Simulation summary

We ran r²SCAN on Y on Hf's site next to interstitial H in monoclinic HfO2 (space group P21/c) (charge 0, C1 symmetry) and found that its bond length H-O (at the defect) is 0.976 Å, its distance H···O (to the nearest acceptor that the defect's H faces) is 1.901 Å and its net spin moment is 0 μB.